alpha-quartz SiO2 [P3221], C on O's site next to P on Si's site, charge +1, C1 symmetry, atom: the defect's C, with 1 P and 1 Si as neighbours by PBEsol at r2SCAN's lattice => Einstein frequency along the stiffest axis (all other atoms fixed) 1011 cm⁻¹
diamond cubic Si [No. 227], Li–O complex (Li$_\text{i}$–O$_\text{i}$), charge +1, Cs symmetry, atom: the defect's Li, with 1 O and 10 Si as neighbours by DFT-r2SCAN => Einstein frequency along the stiffest axis (all other atoms fixed) 506 cm⁻¹, Einstein-oscillator wavenumber ν̃_E for one atom vibrating along its second-stiffest axis in an otherwise rigid lattice 358 cm⁻¹, Einstein wavenumber along the softest principal axis (all other atoms fixed) 356 cm⁻¹
4H-SiC, C–P complex (C$_\text{Si}$–P$_\text{Si}$), 4H polytype, charge +1, C1 symmetry, atom: the defect's C, with 4 C as neighbours by DFT-r2SCAN => Einstein frequency along the stiffest axis (all other atoms fixed) 701 cm⁻¹, Einstein-oscillator wavenumber ν̃_E for one atom vibrating along its second-stiffest axis in an otherwise rigid lattice 698 cm⁻¹, Einstein wavenumber along the softest principal axis (all other atoms fixed) 658 cm⁻¹
β-Si3N4 [P63/m], P on N's site, charge 0, C1 but nearly Cs symmetry, atom: the defect's P, with 3 Si as neighbours by PBEsol at r2SCAN's lattice => Einstein frequency along the stiffest axis (all other atoms fixed) 542 cm⁻¹
monoclinic HfO$_2$ [No. 14], C–C complex (C$_\text{O}$–C$_\text{O}$), charge +1, at a 3-fold site of O, C1 symmetry, atom: one of the defect's two C, with 1 C and 3 Hf as neighbours by DFT-r2SCAN => Einstein frequency along the stiffest axis (all other atoms fixed) 1174 cm⁻¹, Einstein-oscillator wavenumber ν̃_E for one atom vibrating along its second-stiffest axis in an otherwise rigid lattice 567 cm⁻¹, Einstein wavenumber along the softest principal axis (all other atoms fixed) 388 cm⁻¹
alpha-Al$_2$O$_3$ [No. 167], N–N complex (N$_\text{O}$–N$_\text{O}$), charge +2, C1 symmetry, atom: one of the defect's two N, with 1 N and 3 Al as neighbours by DFT-r2SCAN => Einstein frequency along the stiffest axis (all other atoms fixed) 973 cm⁻¹, Einstein-oscillator wavenumber ν̃_E for one atom vibrating along its second-stiffest axis in an otherwise rigid lattice 562 cm⁻¹, Einstein wavenumber along the softest principal axis (all other atoms fixed) 485 cm⁻¹